Computed values

Compound; Symmetry; System; Functional; Energy difference ΔE with respect to the unstrained lattice [meV/atom]; Average in-plane normal stress (+ tensile, − compressive) [GPa]
RhSn4; P3_121; +2% biaxial strain in the (11-20) plane, other dimensions held; MACE-MPA-0 (machine-learned potential); 9.234; 2.956